DFT results

According to rev-vdW-DF2, InB5As6 (Amm2) (remark: doubtful) has a lattice constant a of 7.224 Å.

At the DFT-PBE level, SrCa$_{3}$Hg$_{2}$Sn$_{2}$ (P$\bar{4}$m2) (uniaxial strain ε = +1.5% along [001]) shows a lattice constant a of 5.521 Å, a lattice constant c of 7.849 Å, a density of 5.876 g/cm³, a mean distance to the nearest neighbour of 3.362 Å, a shortest distance from Sn to its first shell of neighbours of 3.343 Å and a longest distance from Sn to its first shell of neighbours of 4.089 Å.

At the DFT-PBEsol level, Rb2AgMnF6 (Fm-3m) shows a lattice constant a of 8.569 Å, a density of 4.727 g/cm³ and a mean distance to the nearest neighbour of 2.202 Å.

According to DFT (LDA), Ba$_{6}$ZrSnO$_{2}$ (P4/mmm) has a lattice constant a of 5.339 Å, a lattice constant c of 10.80 Å, a density of 5.747 g/cm³, a mean distance to the nearest neighbour of 2.891 Å, a shortest distance from Ba to its first shell of neighbours of 2.638 Å and a longest distance from Ba to its first shell of neighbours of 2.764 Å.

According to DFT-PBEsol, InGaP2 (P3m1) (-2.4% biaxial strain in the (0001) plane) has a lattice constant a of 3.890 Å, a lattice constant c of 6.671 Å, a density of 4.682 g/cm³, a mean distance to the nearest neighbour of 2.383 Å, a shortest distance from P to its first shell of neighbours of 2.346 Å and a longest distance from P to its first shell of neighbours of 2.534 Å.

In experiments on TaSe2 (P-3m1), a = 3.48 Å (CdI2 type) and the density is 8.569 g/cm³ (1T). According to PBE+D3(BJ), 1T-TaSe$_{2}$ has a lattice constant a of 3.438 Å, a lattice constant c of 6.127 Å, a density of 8.971 g/cm³, a mean distance to the nearest neighbour of 2.594 Å, a shortest distance from Ta to its first shell of neighbours of 2.594 Å and a longest distance from Ta to its first shell of neighbours of 2.594 Å.

When MgY2Se4 (Fd-3m) is measured, a = 11.57 Å (spinel). According to DFT-PBE, MgY$_{2}$Se$_{4}$ spinel has a lattice constant a of 11.67 Å, a density of 4.327 g/cm³ and a mean distance to the nearest neighbour of 2.691 Å.

According to DFT-r2SCAN, ordered Si$_{0.5}$Ge$_{0.5}$ (Ama2) has a lattice constant a of 3.924 Å, a lattice constant b of 11.09 Å, a lattice constant c of 7.845 Å, a density of 3.919 g/cm³, a mean distance to the nearest neighbour of 2.378 Å and a shortest distance from Si to its first shell of neighbours of 2.365 Å.

At the DFT (LDA) level, TaTiN2 (P4/mmm) shows a lattice constant a of 3.028 Å, a lattice constant c of 4.268 Å, a density of 10.90 g/cm³, a mean distance to the nearest neighbour of 2.134 Å, a shortest distance from N to its first shell of neighbours of 2.134 Å and a longest distance from N to its first shell of neighbours of 2.141 Å.

According to DFT-PBEsol, Cu$_{2}$CoNi (Fm$\bar{3}$m) (under 6 GPa) has a lattice constant a of 5.528 Å, a density of 9.621 g/cm³, a mean distance to the nearest neighbour of 2.394 Å and a mean distance from the Cu site to its 8 nearest neighbours of 2.394 Å.

According to DFT-PBEsol, Hf$_{5}$CN$_{4}$ (R$\bar{3}$m) (uniaxial strain ε = -2% along [0001]) has a lattice constant a of 3.215 Å, a lattice constant c of 38.23 Å, a density of 13.99 g/cm³, a mean distance to the nearest neighbour of 2.243 Å, a shortest distance from C to its first shell of neighbours of 2.251 Å and a longest distance from C to its first shell of neighbours of 2.251 Å.

According to DFT-PBE, ordered PtGe$_{0.5}$Si$_{0.5}$ (Pmc2$_{1}$) (uniaxial strain ε = -3% along [010]) has a lattice constant a of 3.746 Å, a lattice constant b of 5.915 Å, a lattice constant c of 5.782 Å, a density of 12.72 g/cm³, a mean distance to the nearest neighbour of 2.446 Å and a shortest distance from Ge to its first shell of neighbours of 2.516 Å.

At the DFT-PBE level, SrCaRu$_{2}$O$_{6}$ (I$\bar{4}$2m) (biaxially strained by -1.2% in the (001) plane) shows a lattice constant a of 5.423 Å, a lattice constant c of 8.069 Å, a density of 5.959 g/cm³, a mean distance to the nearest neighbour of 2.086 Å, a shortest distance from Sr to its first shell of neighbours of 2.552 Å and a longest distance from Sr to its first shell of neighbours of 2.712 Å.

At the DFT-PBE level, TiSi$_{2}$O$_{6}$ (C222) (under 4 GPa) shows a lattice constant a of 5.138 Å, a lattice constant b of 9.357 Å, a lattice constant c of 5.829 Å, a density of 2.370 g/cm³, a mean distance to the nearest neighbour of 1.645 Å and a mean distance from the Ti site to its 4 nearest neighbours of 1.800 Å.

When MgSiO3 (phase not stated) is measured, the density is 3.21 g/cm³ (293 K). According to DFT-PBEsol, MgSiO$_{3}$ (C2/m) has a lattice constant a of 10.69 Å, a lattice constant b of 2.801 Å, a lattice constant c of 6.327 Å, a density of 3.639 g/cm³, a mean distance to the nearest neighbour of 1.778 Å and a β of the conventional cell of 104.7 °.

According to DFT-PBE, In$_{2}$GaAs$_{2}$Sb (P$\bar{3}$m1) (biaxially strained by -2.4% in the (0001) plane) has a lattice constant a of 3.901 Å, a lattice constant c of 10.73 Å, a density of 6.702 g/cm³, a mean distance to the nearest neighbour of 2.817 Å, a shortest distance from Ga to its first shell of neighbours of 2.715 Å and a longest distance from Ga to its first shell of neighbours of 2.715 Å.